| formula | symmetry | system | theory | result |
|---|---|---|---|---|
| (010) YAlN₂ surface | Pna2₁ | thickness t = 10.5 Å | DFT (PBEsol) | ionization potential (IP) 3.98 eV |
| CsKCuBrCl6 | I-4m2 | - | DFT (PBEsol) | max. Γ phonon freq. (computed cell) 370.2 1/cm |
| NbVC | C2/m | (010) surface, 7.5 Å film | HISS | work function Φ 3.26 eV |
| TlP5 | Pmc21 | Si substituting for P (site 4 of 8), 1 in 20 | PET-OMat-S (machine-learned potential) | substitution energy 0.91 eV |
| BiMnSe3 | P21/m | (100) surface, 12.0 Å film | mBEEF | calculated bandgap energy 0.00 eV |
| Mn₂Fe₄MgZnN₂ | I4/mmm | - | hybrid DFT (HSE06) | calculated bandgap energy 0.00 eV |
| CdHgZnS3 | P21 | - | hybrid DFT (HSE06) | calculated bandgap energy 1.84 eV |
| VCu2 | Immm | - | PET-OMat-S (machine-learned potential) | average volume per atom 12.2 Å3/atom |
| MgCoCrS₄ | Imma | - | DFT (PBEsol) | max. atomic spin moment ms 2.686 μ_B |
| Sc₅SbSe₄ | Immm | - | DFT (PBEsol) | electronic density of states near the Fermi level (within about 0.2 eV) 0.544 states/eV per atom; G_VRH 42.96 GPa; E_Hill 110.4 GPa; Poisson's ratio from the Hill-averaged bulk and shear moduli 0.285; longitudinal wave velocity of the polycrystalline aggregate 5.175 km/s; aggregate shear-wave velocity VS 2.837 km/s |
| ScZr3Pd12 | P4/mmm | neutral Zr vacancy (site 2 of 2), 32-atom cell | DFT (PBEsol) | electronic density of states near the Fermi level (within about 0.4 eV) 0.548 states/eV per atom |
| Nb₈CN₃ | P3̄m1 | neutral C antisite on the N site (site 2 of 2), 48-atom host supercell | DFT (r2SCAN) | electronic density of states near the Fermi level (within about 0.4 eV) 0.413 states/eV per atom |